First-principles data

| compound | method | remark | harmonic heat capacity (500 K) [J/(g K)] | harmonic heat capacity (600 K) [J/(g K)] |
|---|---|---|---|---|
| a-(SiO₂)₀.₇₄₂(Al₂O₃)₀.₁₂₄(CaO)₀.₁₃₅ | r²SCAN+rVV10 | a learned potential made the glass; the cells have voids | 0.961 | 1.02 |
| a-B₅₇N₃₁H₁₂ (2.640 g/cm3) | r²SCAN+rVV10 | a learned potential made the glass | 1.51 | 1.68 |